Relaxed structures from a DFT study of interstitial H at the 90° Shockley partial in Si (Fd-3m)

They can include metastable forms and reference structures, such as a clean host or a free molecule. Learned potentials proposed many of the starting structures, and made any amorphous part.

The defect in the dipole's cell (HSi576, charge +1), relaxed in r2SCAN:
577
Lattice="18.8433 -18.9121 -0.0004 21.0148 18.9121 -0.0003 0 0 15.3992" pbc="T T T"
Si 23.087 -12.991 0.046
Si 18.679 -12.201 0.043
Si 25.259 -12.157 0.036
Si 11.944 -9.824 0.037
Si 18.641 -9.842 -0.002
Si 14.183 -9.036 0.003
Si 9.706 -5.786 0.05
Si 26.252 9.065 0
Si 28.493 9.86 0.036
Si 15.17 12.171 0.035
Si 21.754 12.213 0.042
Si 17.343 13.001 0.044
Si 21.014 -16.152 0.107
Si 16.578 -15.346 0.099
Si 16.465 -12.987 0.053
Si 7.475 -6.653 0.055
Si 9.695 -3.37 0.07
Si 31.778 -2.879 0.126
Si 5.068 -2.748 0.113
Si 35.387 2.755 0.115
Si 8.648 2.898 0.129
Si 31.114 3.519 0.098
Si 4.346 3.569 0.105
Si 30.748 5.874 0.054
Si 32.993 6.695 0.057
Si 23.969 13 0.051
Si 17.247 15.353 0.103
Si 23.872 15.359 0.097
Si 19.423 16.161 0.106
Si 37.955 -0.395 0.199
Si 2.485 0.403 0.2
Si 4.742 -0.392 0.266
Si 35.698 0.398 0.265
Si 31.328 -0.597 0.528
Si 9.09 0.62 0.534
Si 29.055 -0.616 1.424
Si 11.359 0.629 1.423
Si 15.739 -0.395 1.687
Si 18 0.396 1.748
Si 24.652 0.396 1.696
Si 26.37 -5.927 1.839
Si 26.428 -3.589 1.801
Si 13.146 -3.471 1.823
Si 19.892 -3.542 1.824
Si 28.645 -2.903 1.78
Si 15.446 -2.74 1.816
Si 22.127 -2.74 1.813
Si 22.393 -0.391 1.751
Si 18.276 2.745 1.81
Si 24.915 2.745 1.827
Si 11.775 2.911 1.782
Si 13.989 3.598 1.798
Si 20.51 3.553 1.823
Si 14.052 5.936 1.839
Si 15.303 -9.83 1.934
Si 21.949 -9.844 1.917
Si 28.521 -9.796 1.861
Si 17.533 -9.05 1.919
Si 24.145 -9.038 1.905
Si 30.739 -6.786 1.856
Si 17.56 -6.689 1.875
Si 24.163 -6.694 1.862
Si 13.086 -5.852 1.88
Si 19.792 -5.9 1.865
Si 27.203 3.499 1.876
Si 20.624 5.912 1.863
Si 27.33 5.878 1.874
Si 16.257 6.706 1.861
Si 22.857 6.705 1.875
Si 9.687 6.799 1.857
Si 16.28 9.05 1.904
Si 22.895 9.067 1.917
Si 11.905 9.809 1.861
Si 18.476 9.855 1.916
Si 25.127 9.85 1.931
Si 17.709 -16.142 2.034
Si 19.904 -15.348 2.025
Si 13.112 -13.002 1.996
Si 19.793 -12.992 1.975
Si 15.338 -12.199 1.975
Si 21.989 -12.197 1.965
Si 10.817 -9.021 1.965
Si 10.827 -6.616 1.963
Si 32.917 -5.978 1.964
Si 6.318 -5.885 1.986
Si 32.859 -3.646 2.038
Si 6.245 -3.513 2.025
Si 34.994 -2.765 2.039
Si 8.466 -2.648 2.031
Si 5.442 2.769 2.04
Si 34.253 3.542 2.044
Si 7.569 3.662 2.041
Si 7.51 5.993 1.967
Si 29.596 6.634 1.978
Si 29.609 9.041 1.963
Si 18.442 12.209 1.963
Si 25.106 12.221 1.97
Si 20.639 13.004 1.973
Si 20.537 15.359 2.024
Si 22.734 16.152 2.03
Si 1.416 -0.4 2.119
Si 39.023 0.409 2.119
Si 32.051 2.653 2.107
Si 34.636 -0.42 2.213
Si 5.807 0.422 2.214
Si 8.087 -0.311 2.394
Si 32.355 0.301 2.394
Si 12.371 -0.303 3.417
Si 28.036 0.307 3.417
Si 25.742 -0.401 3.589
Si 14.664 0.407 3.587
Si 29.65 -3.747 3.732
Si 16.547 -3.538 3.748
Si 23.197 -3.532 3.74
Si 18.807 -2.751 3.745
Si 25.419 -2.744 3.716
Si 12.023 -2.645 3.74
Si 19.071 -0.4 3.681
Si 21.324 0.408 3.683
Si 28.4 2.643 3.739
Si 14.993 2.75 3.715
Si 21.586 2.759 3.748
Si 17.214 3.542 3.739
Si 10.773 3.759 3.732
Si 18.643 -9.839 3.849
Si 25.227 -9.824 3.835
Si 20.857 -9.047 3.837
Si 27.424 -9.05 3.788
Si 14.198 -6.664 3.81
Si 20.884 -6.689 3.794
Si 27.426 -6.73 3.769
Si 29.644 -6.052 3.768
Si 16.452 -5.901 3.795
Si 23.098 -5.888 3.782
Si 23.841 3.553 3.762
Si 17.321 5.898 3.782
Si 23.964 5.915 3.794
Si 10.78 6.064 3.77
Si 12.998 6.741 3.768
Si 19.535 6.702 3.793
Si 26.22 6.681 3.812
Si 13.002 9.062 3.788
Si 19.569 9.06 3.836
Si 15.198 9.838 3.833
Si 21.784 9.853 3.848
Si 16.468 -12.985 3.907
Si 23.087 -12.991 3.896
Si 18.681 -12.198 3.894
Si 25.259 -12.158 3.886
Si 11.934 -9.843 3.888
Si 14.173 -9.045 3.853
Si 7.475 -6.652 3.905
Si 9.706 -5.785 3.9
Si 9.695 -3.369 3.92
Si 30.73 3.39 3.929
Si 30.727 5.803 3.907
Si 32.958 6.671 3.91
Si 26.254 9.062 3.851
Si 28.493 9.861 3.888
Si 15.169 12.172 3.884
Si 21.754 12.213 3.892
Si 17.343 13.001 3.895
Si 23.969 12.999 3.902
Si 23.872 15.359 3.947
Si 21.014 -16.152 3.959
Si 16.583 -15.343 3.956
Si 31.777 -2.886 3.976
Si 5.068 -2.748 3.963
Si 37.953 -0.395 4.05
Si 35.395 2.758 3.984
Si 8.648 2.898 3.978
Si 4.346 3.568 3.955
Si 17.246 15.353 3.956
Si 19.422 16.161 3.957
Si 4.741 -0.392 4.116
Si 2.485 0.403 4.05
Si 35.696 0.4 4.117
Si 31.334 -0.607 4.388
Si 9.09 0.619 4.384
Si 29.06 -0.619 5.269
Si 11.359 0.629 5.272
Si 15.738 -0.395 5.537
Si 24.669 0.405 5.538
Si 26.43 -3.586 5.649
Si 28.645 -2.901 5.63
Si 22.407 -0.387 5.598
Si 17.998 0.396 5.599
Si 11.774 2.911 5.631
Si 13.987 3.598 5.647
Si 28.521 -9.797 5.711
Si 30.739 -6.786 5.705
Si 17.56 -6.69 5.724
Si 24.165 -6.693 5.712
Si 13.085 -5.852 5.73
Si 19.792 -5.9 5.714
Si 26.37 -5.925 5.688
Si 13.146 -3.472 5.673
Si 19.896 -3.541 5.672
Si 15.445 -2.74 5.666
Si 22.132 -2.736 5.661
Si 18.275 2.745 5.662
Si 24.969 2.749 5.664
Si 27.272 3.485 5.67
Si 20.509 3.553 5.677
Si 14.052 5.936 5.688
Si 20.626 5.912 5.713
Si 27.34 5.865 5.727
Si 16.256 6.707 5.711
Si 22.859 6.704 5.725
Si 9.688 6.799 5.707
Si 11.904 9.81 5.711
Si 13.099 -13.014 5.839
Si 19.794 -12.992 5.825
Si 15.326 -12.206 5.823
Si 21.99 -12.197 5.815
Si 15.298 -9.836 5.782
Si 21.95 -9.843 5.767
Si 17.53 -9.053 5.768
Si 10.816 -9.022 5.813
Si 24.145 -9.037 5.755
Si 10.827 -6.618 5.813
Si 32.917 -5.98 5.815
Si 6.318 -5.885 5.836
Si 7.51 5.993 5.816
Si 29.597 6.633 5.816
Si 29.612 9.038 5.812
Si 16.28 9.051 5.754
Si 22.896 9.067 5.767
Si 25.128 9.849 5.781
Si 18.476 9.856 5.766
Si 18.442 12.209 5.814
Si 25.106 12.22 5.82
Si 20.639 13.004 5.823
Si 17.71 -16.142 5.888
Si 19.905 -15.347 5.877
Si 32.858 -3.648 5.889
Si 6.246 -3.513 5.874
Si 34.988 -2.759 5.889
Si 8.466 -2.648 5.881
Si 31.965 2.658 5.889
Si 5.443 2.768 5.89
Si 34.188 3.527 5.877
Si 7.571 3.661 5.891
Si 20.536 15.359 5.874
Si 22.733 16.152 5.88
Si 1.415 -0.4 5.969
Si 39.021 0.41 5.969
Si 34.624 -0.412 6.064
Si 5.808 0.422 6.064
Si 8.087 -0.311 6.244
Si 32.343 0.321 6.245
Si 12.37 -0.304 7.267
Si 28.043 0.314 7.263
Si 25.749 -0.397 7.435
Si 14.663 0.407 7.436
Si 19.076 -0.399 7.528
Si 21.331 0.409 7.527
Si 27.424 -9.049 7.638
Si 20.884 -6.689 7.643
Si 27.426 -6.729 7.617
Si 29.644 -6.052 7.618
Si 16.452 -5.901 7.644
Si 23.099 -5.886 7.631
Si 29.651 -3.747 7.581
Si 16.549 -3.538 7.597
Si 23.199 -3.53 7.589
Si 18.81 -2.75 7.593
Si 25.422 -2.74 7.564
Si 12.023 -2.645 7.59
Si 28.399 2.654 7.585
Si 14.99 2.75 7.564
Si 21.603 2.76 7.591
Si 17.21 3.542 7.588
Si 23.866 3.55 7.594
Si 10.774 3.759 7.582
Si 17.32 5.899 7.631
Si 23.969 5.912 7.642
Si 10.78 6.064 7.62
Si 12.998 6.742 7.618
Si 19.535 6.703 7.642
Si 13.002 9.062 7.638
Si 23.088 -12.991 7.745
Si 18.678 -12.2 7.743
Si 25.26 -12.157 7.735
Si 11.933 -9.846 7.736
Si 18.642 -9.84 7.698
Si 25.228 -9.824 7.684
Si 14.172 -9.046 7.702
Si 20.856 -9.048 7.686
Si 14.198 -6.665 7.659
Si 9.705 -5.786 7.75
Si 30.723 5.799 7.75
Si 26.223 6.678 7.657
Si 19.569 9.061 7.685
Si 26.255 9.059 7.7
Si 15.198 9.837 7.684
Si 21.784 9.854 7.697
Si 28.494 9.86 7.735
Si 15.169 12.171 7.734
Si 21.754 12.213 7.741
Si 17.342 13.003 7.744
Si 21.019 -16.152 7.807
Si 16.562 -15.347 7.799
Si 16.463 -12.987 7.753
Si 7.475 -6.653 7.755
Si 9.695 -3.37 7.77
Si 31.777 -2.886 7.827
Si 5.068 -2.748 7.812
Si 35.365 2.758 7.814
Si 8.649 2.898 7.828
Si 30.729 3.383 7.773
Si 4.349 3.569 7.805
Si 32.953 6.667 7.756
Si 23.969 13 7.751
Si 17.243 15.355 7.804
Si 23.872 15.359 7.797
Si 19.42 16.162 7.806
Si 37.949 -0.393 7.899
Si 2.486 0.403 7.899
Si 4.742 -0.393 7.965
Si 35.691 0.402 7.965
Si 31.335 -0.608 8.233
Si 9.09 0.619 8.234
Si 29.062 -0.621 9.113
Si 11.359 0.629 9.122
Si 15.738 -0.395 9.385
Si 22.406 -0.387 9.445
Si 17.999 0.396 9.445
Si 24.668 0.404 9.382
Si 26.37 -5.925 9.537
Si 26.43 -3.587 9.496
Si 13.146 -3.472 9.522
Si 19.896 -3.541 9.521
Si 28.644 -2.901 9.479
Si 15.446 -2.74 9.515
Si 22.132 -2.736 9.509
Si 18.275 2.746 9.507
Si 24.968 2.749 9.512
Si 11.774 2.911 9.482
Si 27.272 3.485 9.516
Si 13.987 3.598 9.498
Si 20.508 3.553 9.514
Si 14.052 5.936 9.538
Si 15.298 -9.836 9.631
Si 21.95 -9.843 9.616
Si 28.521 -9.797 9.56
Si 17.53 -9.053 9.617
Si 24.145 -9.037 9.604
Si 30.739 -6.787 9.555
Si 17.559 -6.69 9.573
Si 24.164 -6.693 9.561
Si 13.085 -5.852 9.579
Si 19.792 -5.9 9.563
Si 20.627 5.912 9.561
Si 27.34 5.865 9.577
Si 16.256 6.706 9.561
Si 22.86 6.704 9.57
Si 9.688 6.799 9.557
Si 16.28 9.05 9.604
Si 22.896 9.066 9.616
Si 11.905 9.809 9.561
Si 18.476 9.856 9.615
Si 25.128 9.85 9.628
Si 17.709 -16.142 9.725
Si 19.904 -15.347 9.721
Si 13.099 -13.014 9.684
Si 19.793 -12.992 9.673
Si 15.326 -12.206 9.671
Si 21.99 -12.197 9.663
Si 10.816 -9.022 9.661
Si 10.828 -6.618 9.662
Si 32.917 -5.98 9.665
Si 6.318 -5.885 9.685
Si 32.858 -3.648 9.739
Si 6.246 -3.513 9.724
Si 34.988 -2.758 9.739
Si 8.466 -2.648 9.731
Si 31.964 2.658 9.734
Si 5.443 2.768 9.74
Si 34.187 3.527 9.725
Si 7.571 3.661 9.741
Si 7.51 5.993 9.666
Si 29.597 6.633 9.659
Si 29.612 9.038 9.661
Si 18.441 12.21 9.662
Si 25.106 12.22 9.669
Si 20.639 13.004 9.672
Si 20.536 15.36 9.722
Si 22.733 16.152 9.729
Si 1.415 -0.4 9.817
Si 39.022 0.41 9.816
Si 34.623 -0.412 9.913
Si 5.808 0.421 9.914
Si 8.087 -0.311 10.094
Si 32.342 0.321 10.092
Si 12.371 -0.303 11.117
Si 28.036 0.305 11.104
Si 25.742 -0.401 11.28
Si 14.665 0.407 11.286
Si 29.65 -3.749 11.429
Si 16.547 -3.538 11.445
Si 23.197 -3.532 11.437
Si 18.808 -2.751 11.441
Si 25.419 -2.744 11.413
Si 12.024 -2.645 11.439
Si 19.072 -0.4 11.376
Si 21.325 0.408 11.373
Si 28.4 2.643 11.428
Si 14.993 2.75 11.414
Si 21.585 2.759 11.435
Si 17.214 3.542 11.437
Si 23.839 3.553 11.425
Si 10.773 3.759 11.433
Si 18.643 -9.839 11.547
Si 25.227 -9.824 11.533
Si 20.857 -9.048 11.535
Si 27.424 -9.05 11.487
Si 14.198 -6.664 11.508
Si 20.884 -6.69 11.492
Si 27.425 -6.73 11.466
Si 29.645 -6.054 11.468
Si 16.452 -5.901 11.493
Si 23.098 -5.888 11.48
Si 17.321 5.898 11.48
Si 23.965 5.914 11.491
Si 10.78 6.064 11.47
Si 12.998 6.742 11.468
Si 19.535 6.702 11.491
Si 26.221 6.683 11.501
Si 13.002 9.062 11.488
Si 19.569 9.06 11.534
Si 26.254 9.063 11.549
Si 15.198 9.837 11.534
Si 21.784 9.853 11.546
Si 16.58 -15.344 11.642
Si 16.467 -12.986 11.599
Si 23.087 -12.991 11.595
Si 18.681 -12.199 11.591
Si 25.259 -12.158 11.585
Si 11.934 -9.844 11.585
Si 14.173 -9.045 11.551
Si 7.476 -6.653 11.605
Si 9.706 -5.785 11.599
Si 9.695 -3.37 11.619
Si 35.391 2.757 11.646
Si 30.729 3.392 11.619
Si 30.727 5.804 11.593
Si 32.959 6.67 11.602
Si 28.494 9.86 11.583
Si 15.169 12.171 11.585
Si 21.754 12.213 11.591
Si 17.343 13.002 11.594
Si 23.969 13 11.6
Si 23.872 15.359 11.646
Si 21.014 -16.152 11.656
Si 31.776 -2.886 11.677
Si 5.068 -2.748 11.662
Si 37.953 -0.394 11.748
Si 2.485 0.403 11.749
Si 8.649 2.898 11.678
Si 4.346 3.568 11.654
Si 17.245 15.354 11.652
Si 19.422 16.161 11.656
Si 4.741 -0.392 11.815
Si 35.697 0.401 11.811
Si 31.334 -0.606 12.083
Si 9.09 0.619 12.084
Si 29.053 -0.632 12.952
Si 11.359 0.629 12.972
Si 15.739 -0.395 13.235
Si 24.655 0.396 13.225
Si 26.425 -3.591 13.346
Si 28.643 -2.911 13.33
Si 22.395 -0.391 13.293
Si 18 0.396 13.296
Si 24.913 2.745 13.349
Si 11.775 2.911 13.331
Si 27.197 3.507 13.296
Si 13.989 3.598 13.348
Si 28.521 -9.796 13.411
Si 30.739 -6.786 13.405
Si 17.559 -6.689 13.423
Si 24.162 -6.695 13.41
Si 13.086 -5.852 13.428
Si 19.792 -5.901 13.412
Si 26.369 -5.929 13.387
Si 13.146 -3.471 13.372
Si 19.892 -3.542 13.37
Si 15.447 -2.74 13.365
Si 22.127 -2.74 13.358
Si 18.276 2.745 13.359
Si 20.51 3.553 13.368
Si 14.052 5.936 13.388
Si 20.624 5.912 13.411
Si 27.331 5.88 13.429
Si 16.257 6.706 13.411
Si 22.857 6.705 13.42
Si 9.688 6.8 13.407
Si 11.904 9.81 13.411
Si 13.11 -13.006 13.529
Si 19.792 -12.993 13.523
Si 15.335 -12.201 13.519
Si 21.989 -12.198 13.513
Si 15.301 -9.832 13.48
Si 21.949 -9.844 13.466
Si 17.532 -9.051 13.467
Si 10.818 -9.021 13.51
Si 24.145 -9.039 13.453
Si 10.827 -6.616 13.512
Si 32.917 -5.979 13.515
Si 6.318 -5.885 13.535
Si 32.039 2.649 13.531
Si 7.51 5.993 13.516
Si 29.599 6.633 13.499
Si 16.28 9.05 13.453
Si 29.61 9.04 13.511
Si 22.895 9.067 13.466
Si 18.476 9.855 13.465
Si 25.127 9.851 13.478
Si 18.442 12.209 13.512
Si 25.106 12.221 13.519
Si 20.639 13.004 13.522
Si 17.708 -16.142 13.578
Si 19.903 -15.348 13.573
Si 32.859 -3.646 13.589
Si 6.246 -3.513 13.574
Si 34.991 -2.761 13.588
Si 8.466 -2.648 13.581
Si 5.442 2.769 13.589
Si 34.245 3.536 13.562
Si 7.569 3.662 13.591
Si 20.537 15.359 13.572
Si 22.734 16.152 13.579
Si 1.415 -0.4 13.667
Si 39.023 0.409 13.666
Si 34.633 -0.414 13.761
Si 5.807 0.422 13.764
Si 8.087 -0.311 13.944
Si 32.353 0.314 13.941
Si 12.371 -0.304 14.966
Si 27.976 0.211 14.952
Si 25.682 -0.439 15.139
Si 14.665 0.407 15.136
Si 19.074 -0.399 15.228
Si 21.328 0.408 15.228
Si 27.424 -9.048 15.338
Si 20.878 -6.695 15.343
Si 27.426 -6.728 15.317
Si 29.646 -6.052 15.319
Si 16.456 -5.897 15.344
Si 23.091 -5.898 15.331
Si 29.653 -3.746 15.282
Si 16.549 -3.536 15.296
Si 23.179 -3.546 15.289
Si 25.399 -2.775 15.266
Si 18.81 -2.75 15.293
Si 12.024 -2.645 15.289
Si 27.983 2.54 15.265
Si 14.993 2.75 15.264
Si 21.59 2.76 15.291
Si 17.214 3.541 15.288
Si 23.846 3.555 15.294
Si 10.774 3.759 15.282
Si 17.321 5.898 15.331
Si 23.959 5.916 15.342
Si 10.78 6.064 15.32
Si 12.998 6.741 15.318
Si 19.535 6.702 15.342
Si 13.002 9.061 15.338
Si 25.227 -9.823 15.384
Si 20.854 -9.052 15.386
Si 14.202 -6.658 15.359
H 29.611 2.826 15.384
Si 26.213 6.685 15.356
Si 19.569 9.06 15.385
Si 15.198 9.837 15.383
Si 21.784 9.853 15.396
